DFT results

Si(111), with one F on each top Si atom, etch step (*Si)SiF3 + HF(g) → *SiH + SiF4(g) (HF breaking the last Si-Si back bond; once the site has reacted with 2 F2), 1.15 nm² cell by ωB97M-V//r²SCAN+rVV10 with a CCSD(T) cluster correction (remark: r2SCAN+rVV10 missed its lab check on barriers; a lower path may exist; an adsorbed atom starts beneath the surface) -> ΔE‡ relative to the adsorbed state 1.88 eV, E$_{TS}$ relative to the separated reactants 1.65 eV, barrier for the reverse step, starting from the adsorbed products 3.96 eV, effective barrier including desorption, defined as the largest rise from any state to a later state 1.88 eV